detailed balance with unit sticking on r2SCAN+rVV10//rev-vdW-DF2 gives the CH2CO/Mo(321) adsorption system (remark: the same calculation in rev-vdW-DF2 missed its lab check on binding energies) a common logarithm of the desorption rate coefficient k_des in s⁻¹ at 200 °C of -16.9, a common logarithm of the desorption rate coefficient k_des in s⁻¹ at 300 °C of -10.8 and a common logarithm of the desorption rate coefficient k_des in s⁻¹ at 400 °C of -6.6.